DFT results

Compound; System; Functional; Remark; Isotropic part of the ⁸⁹Y hyperfine tensor [MHz]; Anisotropic ⁸⁹Y hyperfine parameter b (A∥ = a + 2b) [MHz]
bixbyite Y2O3; Y vacancy, charge 0, spin 1/2, on the Y site with 6 O at a mean 2.28 Å, about C2 symmetry, nucleus: Y with 6 O at 2.19 to 2.61 Å, 2.61 Å from the atom with the most spin, mean of 2 alike; PBEsol on HSE06 geometries; the isotropic part lacks core polarization; 1.59; -0.21